Simulation summary

Formula & Space group & Case & Functional & Remark & Result \\
\hline
orthorhombic AgMgCsTe2 & Cmme & - & SevenNet-0 (machine-learned potential) & - & formation energy from the elements -0.80 eV per atom \\
TaZr2 & Cmmm & - & WC & doubtful: it includes the strain energy of another functional's geometry & formation energy from the elements 0.16 eV per atom \\
GaAlN2 & R3m & - & evGW0@r2SCAN & - & theoretical electronic band gap 4.51 eV \\
orthorhombic PbSi5C6 & Pmm2 & - & DFT-HSE06 & - & theoretical electronic band gap 1.52 eV \\
tetragonal ZnHfTi2 & I4/mmm & on the lattice of Ti2NbZn & DFT-PBEsol & - & ρph(300 K) in the ab plane 37.66 micro-ohm cm; phonon-limited resistivity along the c axis at 300 K 41.85 micro-ohm cm; λep 0.257; electronic mean free path ℓ at 300 K 5.995 nm \\
cubic Cd3BeS4 & P-43m & +1% biaxial strain in the (001) plane & MACE-MPA-0+D3(BJ) (machine-learned potential) & - & E(ε) − E(0) 0.797 meV atom⁻¹; avg. in-plane stress (+ = tension) 0.584 GPa \\
trigonal PtSrSO6 & P312 & - & MACE-MPA-0 (machine-learned potential) & - & lowest Γ-point phonon frequency excluding acoustic modes (imaginary reported as negative) 118.0 cm-1 \\
triclinic BiSb3P4O4 & P1 & - & vdW-DF-cx & - & hole effective mass (harmonic mean over directions) 0.273 m_0 \\
tetragonal KRb2TeH & P4/mmm & - & DFT-PBEsol & - & C13 7.42 GPa; C33 32.16 GPa; C44 11.34 GPa; Hill-averaged Poisson ratio 0.206; polycrystalline longitudinal sound velocity 2.962 km/s; transverse sound velocity vt of the polycrystalline aggregate 1.801 km/s \\
hexagonal RbICl2 & P63/mmc & - & DFT-HSE06 & - & theoretical electronic band gap 3.40 eV \\
BiCrF6 & R-3 & - & DFT-HSE06 & doubtful: it relaxed to a cell whose proportions differ from the given one's by over 8%; without LO-TO splitting & top zone-centre optical mode 606 cm-1 \\
trigonal Zr2La3N4 & P-3m1 & - & LAK & - & theoretical electronic band gap 0.00 eV \\